Calculations on the point defect Si_In in La₃InGe in Fmmm, orthorhombic (1 in 6) with PBEsol yield a density of states N(E) averaged over approximately E_F ± 0.4 eV of 0.873 states/eV per atom.

Calculations on Y₂Ir₆AlB₃ in P-6m2, hexagonal with LDA yield a density of states N(E) averaged over approximately E_F ± 0.4 eV of 0.397 states/eV per atom.

Calculations on cubic perovskite BaMoO₃ with HSE06 yield a density of states N(E) averaged over approximately E_F ± 0.4 eV of 0.303 states/eV per atom.

Calculations on the point defect Rh_Nb⁰ in NbRhNi₄ in F-43m, cubic (24-atom cell) with r2SCAN yield a density of states N(E) averaged over approximately E_F ± 0.4 eV of 0.953 states/eV per atom, a spin polarisation of the electronic states near the Fermi level of -39.83 % and a maximum local spin moment of 0.845 Bohr magnetons.

With r2SCAN, we obtain for a neutral Sn-on-Si antisite in SnGeSi in P-3m1 (24-atom cell) a density of states N(E) averaged over approximately E_F ± 0.4 eV of 0.187 states/eV per atom.

With optB86b-vdW+U, we obtain for the point defect Gd_Ru in RuO₂ in Pa-3, cubic (1 in 8) a density of states N(E) averaged over approximately E_F ± 0.4 eV of 0.598 states/eV per atom, a spin polarisation of the electronic states near the Fermi level of 0.40 %, a total spin magnetic moment of the cell of 6.981 Bohr magnetons and a maximum local spin moment of 6.828 Bohr magnetons.

Calculations on Sc₈P₂TeSeS₄ in C2/m, monoclinic with PBEsol yield a density of states N(E) averaged over approximately E_F ± 0.4 eV of 0.453 states/eV per atom and a mixing enthalpy with respect to Imma Sc₄PSeS₂ and Imma Sc₄PTeS₂ of -13.86 meV per atom.

Calculations on SrRhCoO₆ in P312, trigonal with PBEsol yield a density of states N(E) averaged over approximately E_F ± 0.4 eV of 0.769 states/eV per atom, a spin polarisation of the electronic states near the Fermi level of -3.26 % and a maximum local spin moment of 0.431 Bohr magnetons.